| Compound | Symmetry | Case | Theory | Remark | Result |
|---|---|---|---|---|---|
| Sc3Al | P6_3/mmc | - | r2SCAN, for the best-conducting or the mean polarisation | above a zero of ε1 at 0.58 eV that is too damped to count | energy of the lowest plasmon for the best-conducting or the mean polarisation 13.57 eV |
| Hf2Ta2C3 | C2/m | (101) surface | DFT (r2SCAN) | - | surface energy 2.3 J/m² |